First-principles data

r2SCAN+rVV10 run on clean (0001) surface of cobalt, Mo atom (in Cl3Mo; bonded to 3 Cl, and to 2 Co of the surface) of the adsorbed product of the step MoCl4* → MoCl3* + Cl* (earlier: MoCl5 dissociates at its bond to Cl), adsorbate coverage of 1.19 per nm² (remark: the product may have lower forms) finished: d_min(Mo–Cl) = 2.29 Å, longest Mo–Cl bond length = 2.34 Å, shortest adsorbate–surface Mo–Co distance = 2.23 Å, length of the longest bond from molybdenum to surface cobalt = 3.04 Å, z − z(top heavy atom of the adsorbate-free surface) = 2.1 Å
r2SCAN+rVV10 run on clean TiN(100), Mo atom (in Cl4Mo; bonded to 4 Cl, and to N of the surface) of the adsorbed product of the step MoCl5 → MoCl4* + Cl*, adsorbate coverage of 0.86 per nm² (remark: the product may have lower forms) finished: d_min(Mo–Cl) = 2.41 Å, longest Mo–Cl bond length = 2.44 Å, d(Mo–N_surf) = 2.03 Å, z − z(top heavy atom of the adsorbate-free surface) = 2.0 Å
r2SCAN+rVV10 run on clean (111) surface of rhodium, Mo atom (in Cl4Mo; bonded to 4 Cl, and to 3 Rh of the surface) of the adsorbed product of the step MoCl5 → MoCl4* + Cl*, adsorbate coverage of 1.01 per nm² (remark: the product may have lower forms) finished: d_min(Mo–Cl) = 2.39 Å, longest Mo–Cl bond length = 2.49 Å, shortest adsorbate–surface Mo–Rh distance = 2.30 Å, length of the longest bond from molybdenum to surface rhodium = 2.80 Å, z − z(top heavy atom of the adsorbate-free surface) = 2.0 Å
r2SCAN+rVV10 run on clean (110) surface of tungsten, Mo atom (in Cl4Mo; bonded to 4 Cl, and to 2 W of the surface) of the adsorbed product of the step MoCl5 → MoCl4* + Cl*, adsorbate coverage of 0.88 per nm² (remark: the product may have lower forms) finished: d_min(Mo–Cl) = 2.44 Å, longest Mo–Cl bond length = 2.59 Å, d(Mo–W_surf) = 2.50 Å, z − z(top heavy atom of the adsorbate-free surface) = 2.1 Å